Calculated properties

Within r²SCAN+rVV10, the reaction imidazole → N2C3H3* + H* (by N-H scission, with the H going to the surface's N) on bare TiN(100) (1.16 nm² cell) is found to have a Bader charge of the reacting Ti atom at the transition state of 1.83 e and a Bader charge of the reacting H atom at the transition state of 0.49 e.